crystal  system  theory  remark  additional specific resistance due to the solute [fΩ m²]  area-specific resistance [fΩ m²]  mean electron reflection probability [%]  area-normalised Landauer conductance, G/A [×10¹⁵ S/m²]
Ru solute at the Σ9 (114)[1-10] STGB in bcc Mo  Mo-site substitution, solute areal density 1.19 nm⁻²  r2SCAN + Landauer transport  this method missed its lab check on pure metals' clean boundaries; may not be converged  0.031  0.922  53.1  0.5763